First-principles data

| compound | space group | system | theory | result |
|---|---|---|---|---|
| AlB2-type BaGa2 | P6/mmm | - | DFT (r2SCAN) | barium phonon band centre 74 cm-1; gallium phonon band centre 126 cm-1 |
| CaCu2O6Sr3 | Cm | - | r2SCAN and HSE06 | position of the strongest infrared absorption band 339 cm-1; infrared intensity I_IR of the strongest IR-active phonon 1000 km/mol; total infrared absorption intensity 6688 km/mol; maximum polar LO phonon wavenumber 639 cm-1 |
| Na2Cu2Si4O11·2H2O | P-1 | - | DFT (r2SCAN) | enthalpy of formation -2.1 eV atom⁻¹ |
| K2RhF6 | P-3m1 | - | DFT (r2SCAN) | potassium phonon band centre 113 cm-1; rhodium phonon band centre 273 cm-1; fluorine phonon band centre 277 cm-1 |
| Na8P4Sn | Fd-3m | for T = 300 K | DFT (r2SCAN) | frequency at which the normalised accumulated lattice thermal conductivity reaches 50% 30 cm-1; frequency at which the normalised accumulated lattice thermal conductivity reaches 90% 124 cm-1 |
| GaHKP | P3m1 | for T = 600 K | DFT (r2SCAN) | κ_L along a in a single 100 nm grain 2.2 W/m-K; phonon thermal conductivity in the b direction inside one 100 nm grain 2.2 W/m-K; grain-interior phonon thermal conductivity parallel to c at 100 nm grain size 1.4 W/m-K |
| Ca2O7Ta2 | C2/m | for T = 600 K | DFT (r2SCAN) | lattice thermal conductivity along the a axis 3.0 W/m-K; κ_lat (b axis) 2.2 W/m-K; κ_lat (c axis) 2.5 W/m-K |
| Na6P4W | P6_3mc | - | DFT (r2SCAN) | maximum longitudinal piezoelectric modulus e 0.42 C/m2; maximum longitudinal piezoelectric strain constant 11.9 pC/N; maximum shear piezoelectric charge constant 12.7 pC/N; abs(d_h) 3.4 pC/N; maximum longitudinal piezoelectric voltage coefficient g_33* 119 mV m/N; highest electromechanical coupling constant K² (thickness mode) 3.7 % |
| Ba3S2Se | P-3m1 | - | r2SCAN+rVV10 | barium phonon band centre 89 cm-1; selenium phonon band centre 113 cm-1; sulfur phonon band centre 174 cm-1 |
| Ba2O6RhTa | P6_3/mmc | - | DFT (r2SCAN) | √⟨u_c²⟩ of O at 298 K 0.083 angstrom; root-mean-square displacement of oxygen perpendicular to the c axis at 298 K 0.082 angstrom |
| Cd3SeTe2 | Cc | electrons as charge carriers | HSE06 with spin–orbit coupling | thermoelectric power (TEP) at 900 K with doping of 1e+18 per cubic centimetre -352 μV K⁻¹; thermoelectric power (TEP) at 900 K with doping of 1e+19 per cubic centimetre -171 μV K⁻¹ |
| FK3O4Se | I4/mcm | electrons as charge carriers | HSE06 with spin–orbit coupling | thermoelectric power (TEP) at 300 K with doping of 1e+18 per cubic centimetre -425 μV K⁻¹; thermoelectric power (TEP) at 300 K with doping of 1e+19 per cubic centimetre -233 μV K⁻¹; thermoelectric power (TEP) at 300 K with doping of 1e+20 per cubic centimetre -81 μV K⁻¹ |